Computed values

RhMgB4 (space group Cmmm); DFT-LDA; bulk modulus: 223 GPa
W2Zr2O7 (space group Fd-3m); r2SCAN+U; bulk modulus: 237 GPa